First-principles data

Crystal	Symmetry	System	Theory	Remark	Result
ordered SnSe$_{1.5}$S$_{0.5}$	-	nanosheet	WC	doubtful: it includes the strain energy of another functional's geometry	E$_{mix}$ (reference: SnS$_2$ and SnSe$_2$ sheets of the same type) 4.526 meV/atom
Cd3SSe2	I-4m2	(100) surface, 4.3 Å film	revPBE	-	E$_{vac}$ − E$_{CBM}$ 3.43 eV
ScInN2	R-3m	(11-20) surface, 9.8 Å film	PET-OMAD-S (machine-learned potential)	-	surface formation energy 2.12 J m⁻²
BaPd2As2	P4/mmm	neutral Pd vacancy, 30-atom cell, from the pure elements	r2SCAN meta-GGA	-	formation enthalpy 0.79 eV
Hf1 Pt1 Se2 Te2	-	neutral vacancy on the Te sublattice (V$_\text{Te}$) (next to 1 Hf and 2 Pt) in a sheet, 36-atom host supercell, chemical potentials taken from the elemental phases	DFT (PBEsol)	-	formation enthalpy 1.33 eV
Ag2 F3 N3 Nb2	C2	Co on the Ag site (Co$_\text{Ag}$) (next to 3 F and 2 N), Co doping level: 25%	r2SCAN+rVV10	-	total spin moment per cell 2 μ_B; maximum atom-resolved spin moment 1.773 μ_B
C4 Ti3 W1(11$\bar{2}$0)	R$\bar{3}$m	d$_{slab}$ = 4.6 Å	DFT (PBE)	-	surface formation energy 3.42 J m⁻²
InGa3Al2Sb6	P3m1	-	DFT (PBEsol)	-	a 4.386 Å; lattice parameter c 21.50 Å
lutetium monosulfide(10$\bar{1}$0)	P6$_3$/mmc	d$_{slab}$ = 18.8 Å	DFT (PBEsol)	-	work function φ 3.72 eV
Co3 Ir1 Si4	R3	neutral Co-on-Ir antisite defect (Co$_\text{Ir}$), supercell size: 32 atoms	SCAN	-	theoretical energy gap between occupied and unoccupied states 0.000 eV
Ge3 O8 Ti1	P3m1	-	DFT (PBEsol)	-	ω$_{max}$(Γ) of the simulation cell 1059 cm-1
Ir1 Si2	Fm$\bar{3}$m	neutral interstitial Ir (Ir$_\text{i}$), silicon-rich, 48 atoms/cell	DFT (PBEsol)	-	formation enthalpy 1.54 eV